{"compound": "a single Pt adatom at an A step (with a square microfacet) of Ti(0001)", "method": "DFT-PBEsol", "remark": "the same calculation in r2SCAN+rVV10 missed its lab check on barriers", "ledge diffusion barrier, hopping at the foot of the step [eV]": 0.345}
{"compound": "BH3* dissociation to BH2* + H* on Cl/Ir(111) with 7.8 Cl atoms/nm²", "system": "surface cell area 1.03 nm²", "method": "rev-vdW-DF2", "remark": "the search may have missed a lower arrangement of the layer; the saddle is mainly another motion than the bond's breaking; further bonds break past the saddle", "dTS(B-H), breaking bond [angstrom]": 1.36, "absolute value of the transition-state imaginary frequency, frozen slab [1/cm]": 288, "net QTAIM charge on the adsorbate in the transition state [e]": 0.14, "ΔZPE‡ (forward) [eV]": -0.03}
{"compound": "hydroxylated α-Al2O3(0001), with 15.3 bridging OH per nm²", "system": "band of the O-H stretch of hydrogen-bonded OH bonded to two Al and Hf (the higher in wavenumber of 2 such; one mode per cell) at the reacting site after the step O-H* + Hf(OMe)4 → O-Hf(OMe)3* + MeOH, 1.4 nm² cell", "method": "r²SCAN+rVV10", "remark": "the product may have lower forms", "mean bond length ⟨r⟩ of the stretching bonds [angstrom]": 0.968, "Cartesian harmonic force constant k coupling the two atoms along their bond [eV/Å²]": 46.0, "length of the H···O hydrogen bond [angstrom]": 2.11}
{"compound": "initially bare Co(0001), after adsorbing 6.3 Cl per nm²", "system": "reaction 1/2 Cl2(g) → Cl(surface), 0.63 nm² cell", "method": "RPBE//r²SCAN+rVV10", "remark": "r2SCAN+rVV10 missed its lab check", "avg. reaction energy, zero to current coverage [eV]": -1.85, "mean energy of reaction for raising the coverage from 4.8 per nm² to this value [eV]": -1.81}
{"compound": "Cl-doped InAs (F-43m, 5.6×10²⁰ cm⁻³, 3.12% of As sites substituted)", "system": "periodic array of neutral dopants, at the undoped r2SCAN+rVV10 lattice, site symmetry mm2, no spin-orbit coupling", "method": "LAK on r²SCAN geometries", "remark": "not checked against measurements; the host is distorted throughout the cell", "root-mean-square matrix element for electron scattering by dopants, multiplied by the cell volume, at wavevector transfer 0.90 Å⁻¹ and 1.27 eV from the band edge [eV Å³]": 94}
{"compound": "fluorinated m-HfO2(-111) with 18.3 F/nm²", "system": "etch step HBr(g) → Br (on 1 Hf) + H (on 1 O), with the surface's Hf-F and Hf-F formed, and O-Hf and Hf-F parted (HBr splitting its H-Br bond, starting over Hf and O), 1.31 nm² surface cell", "method": "RPBE//r²SCAN+rVV10", "remark": "not checked against measurements; the surface is metastable, as it has a lower form", "adsorption energy of the unreacted molecule (negative = exothermic) [eV]": 0.26, "energy of reaction, separated reactants to product [eV]": 1.53}
{"compound": "a free-standing (100) film of 7 cation layers cut from rock salt (Fm-3m) MgO", "system": "3×3 cell, bare, doped with 1 Be for Mg per 79 Å² cell, dopants in the outermost cation layer", "method": "r²SCAN+rVV10", "remark": "this method missed its lab check", "ΔE_seg(Be) relative to the middle of the film, < 0 if favorable [eV per Be]": -0.229}
{"compound": "a-InGaZnO (In:Ga:Zn = 4:1:1)", "system": "O atom (bonded to 3 In; 2.99 Å from the defect) at an O vacancy holding one H (charge +1; as H on metal; the missing O was bonded to 3 In; nearest metals In at 2.1 Å, In at 2.3 Å, In at 2.5 Å, In at 3.1 Å and In at 3.2 Å)", "method": "DFT-r2SCAN", "remark": "not checked against measurements; a learned potential made the glass; without the cell's charged background, about 0.2 eV higher per unit of positive charge; with the core hole its sign may differ", "initial-state O 1s core-level binding energy shift relative to the O average in the defect-free film [eV]": -0.25, "change in the atom's initial-state O 1s binding energy on introducing the defect [eV]": 0.11}
{"compound": "boundary diffusion of Ni in hcp Ru along the (10-12)[1-210] symmetric tilt boundary", "method": "DFT-PBEsol", "remark": "the same calculation in r2SCAN missed its lab check", "[1-210] diffusion activation energy, migration plus any defect formation [eV]": 4.15, "[10-1-1] diffusion activation energy, migration plus any defect formation [eV]": 4.30}
{"compound": "gas-phase ligand exchange Rh(hfac)(CO)2 + SiH(CH3)3 → RhH(CO)2 + Si(CH3)3(OC(CF3)(CHC(CF3)(O)))", "system": "hfac: hexafluoroacetylacetonate", "method": "ωB97X-D3(BJ)", "distance between the newly bonded Rh and H atoms in the first product [angstrom]": 1.52, "Mayer bond order between the newly bonded Rh and H atoms in the first product": 0.92, "Hirshfeld charge of Rh in the first product [e]": 0.08, "Si-O distance (new bond, second product) [angstrom]": 1.71, "Si-O Mayer BO (bond formed, product 2)": 0.92, "Hirshfeld charge on Si in the second product [e]": 0.45}
{"compound": "GeS2 in the amorphous state", "system": "one CO2 molecule, bottleneck of one cell, d(center–nearest atom) = 2.53 Å in the unperturbed host, guest–host d_min = 2.82 Å for O···S", "method": "transition-state theory on r²SCAN+rVV10", "remark": "not checked against measurements; a learned potential made the glass; may hold only below about 10^5 Pa; uncertain by an order of magnitude or more; a real film may be far more permeable", "log10 permeability coefficient (mol m⁻¹ s⁻¹ Pa⁻¹) for that cell at 25 °C, dilute gas": -20.8}
{"compound": "wurtzite GaN with Ca on 16.7% of the cation sites and Nb on 8.33% of the cation sites", "system": "stress-free, one quasi-random Ga36Ca8Nb4N48 cell, uniform polarization reversal through the layered hexagonal structure", "method": "DFT (LDA)", "remark": "not checked against measurements", "polarization switching barrier [meV per formula unit]": 297.3, "energy of the switched state relative to the initial state, with the dopant sites unchanged [meV per formula unit]": 16.3, "spontaneous polarization Ps (half the switched charge along c) [μC/cm²]": 124.9}
{"compound": "Pt (platinum)", "space_group": "Fm-3m, cubic", "system": "unsupported (111) film with a thickness of 0.23 nm, made, 1 monolayer, 300 K, transport along [10-1]", "method": "PBEsol + non-self-consistent spin-orbit coupling", "remark": "not checked against measurements", "width-normalized ballistic conductance at ΔEF = -0.2 eV [G₀/nm]": 5.54, "width-normalized ballistic conductance at ΔEF = -0.1 eV [G₀/nm]": 4.55}
{"compound": "reaction ZrCp2Cl* + AlH3Cl* → ZrHCp2Cl* + AlH2Cl* on Al-terminated D023-ZrAl3(110)", "method": "harmonic transition-state theory on rev-vdW-DF2", "remark": "this method missed its lab check on barriers; the path may rise further; the barrier may be far too high, as the path may not begin at the reactant's lowest pose; only an estimate, as no saddle converged; further bonds break past the saddle", "common logarithm of the rate constant of the forward reaction in s⁻¹ per site, at 200 °C and unit coverages": 5.6, "common logarithm of the rate constant of the forward reaction in s⁻¹ per site, at 300 °C and unit coverages": 6.9, "common logarithm of the rate constant of the forward reaction in s⁻¹ per site, at 400 °C and unit coverages": 7.8, "base-10 logarithm of the per-site reverse rate constant in s⁻¹ at 300 °C and unit coverages": 2.6}
{"compound": "zircon-type hafnium orthosilicate", "system": "defect pair of a F dopant on an O site and a B dopant on a Si site, charge -1, spin 1/2, about Cs symmetry, nucleus: O with 1 B at 1.44 Å and 2 Hf at 2.13 to 2.24 Å, 1.44 Å from the atom with the most spin", "method": "DFT-HSE06", "remark": "this charge is never the stable one", "l = 1 component of the spin population in the atom's PAW sphere [electrons]": 0.020}
{"compound": "amorphous InZnO_x (In/Zn = 5/1)", "system": "In atom (bonded to 5 O; to 6 O without the defect; 3.20 Å from the defect) at interstitial H (charge -1; as a hydroxyl; nearest metals Zn at 2.4 Å, In at 2.6 Å, In at 2.9 Å, In at 3.0 Å and In at 3.0 Å)", "method": "DFT-r2SCAN", "remark": "not checked against measurements; a learned potential made the glass; the structure isn't a minimum in HSE06; it may ionize in a larger cell; metals trap two of the electrons, and in HSE06 such forms are almost never as stable as charge +1; includes a lasting rearrangement of the glass; without the cell's charged background, about 0.2 eV higher per unit of positive charge; with the core hole its sign may differ", "initial-state In 1s core-level binding energy shift relative to the In average in the defect-free film [eV]": -0.50, "change in the atom's initial-state In 1s binding energy on introducing the defect [eV]": -0.11}